VASP (PBEsol with hybrid band edges) gives aluminum-doped 4H-SiC with a doping concentration of 10^18.3 cm⁻³, grown at 1350 °C, an anion share of 1 and a hydrogen pressure of 10^−1 bar (remark: hydrogen from H2 or its compound with the anion, whichever gives it the lower chemical potential) a log10 of the hole concentration in cm⁻³ of 16.09, an acceptor level above the valence band maximum of 0.354 eV, a log₁₀ of the concentration of compensating charges in cm⁻³ of 14.13 and a supersaturation (μ − μ_sat) of -0.354 eV.
HSE (33% exact exchange) defect energies in mass action predicts that CuI doped to 10^15.1 cm⁻³ with sodium and grown at 300 °C with the anion chemical potential a fraction 1 of the way from the anion-poor to the anion-rich limit has a log10 of the hole concentration in cm⁻³ of 20.72, a log₁₀ of the concentration of compensating charges in cm⁻³ of 12.38, a log10 dopant solubility [cm^-3] of 14.15 and a supersaturation (μ − μ_sat) of 0.109 eV.
HSE (33% exact exchange) defect energies in mass action gives SnS doped to 10^19.55 cm⁻³ with sodium and grown at 550 °C with the anion chemical potential a fraction 1 of the way from the anion-poor to the anion-rich limit a log10 of the hole concentration in cm⁻³ of 19.60, a log₁₀ of the concentration of compensating charges in cm⁻³ of 15.28 and a supersaturation (μ − μ_sat) of -0.120 eV.
VASP (PBEsol) gives ZnTe doped to 10^16.9 cm⁻³ with lithium and grown at 650 °C with the anion chemical potential a fraction 1 of the way from the anion-poor to the anion-rich limit a log10 of the hole concentration in cm⁻³ of 18.63, an acceptor level above the valence band maximum of 0.0447 eV, a log₁₀ of the concentration of compensating charges in cm⁻³ of 12.66 and a supersaturation (μ − μ_sat) of -0.869 eV.
HSE (33% exact exchange) defect energies in mass action predicts that SnSe doped to 10^19.95 cm⁻³ with sodium and grown at 500 °C with the anion chemical potential a fraction 0.98 of the way from the anion-poor to the anion-rich limit has a log10 of the hole concentration in cm⁻³ of 19.95, a log₁₀ of the concentration of compensating charges in cm⁻³ of 17 and a supersaturation (μ − μ_sat) of 0.118 eV.
VASP (PBEsol) gives WS2, doped with 10^20.4 cm⁻³ Nb, grown at 1100 °C with anion share 0.65 a log10 of the hole concentration in cm⁻³ of 20.40, an acceptor level above the valence band maximum of 0.110 eV and a supersaturation (μ − μ_sat) of -0.327 eV.
VASP (PBEsol) gives C-doped GaP–25% AlP (doping level 10^18.2 cm⁻³) annealed at 375 °C after growth at 1000 °C in 10^−1.5 bar of hydrogen at anion share 0 a log10 of the hole concentration in cm⁻³ of 18.08, an acceptor level above the valence band maximum of 0.0497 eV and a supersaturation (μ − μ_sat) of 0.327 eV.
VASP (PBEsol with hybrid band edges) gives GaAs doped to 10^16.62 cm⁻³ with magnesium and grown at 600 °C with the anion chemical potential a fraction 0 of the way from the anion-poor to the anion-rich limit a log10 of the hole concentration in cm⁻³ of 16.61, an acceptor level above the valence band maximum of 0.0203 eV and a supersaturation (μ − μ_sat) of -0.337 eV.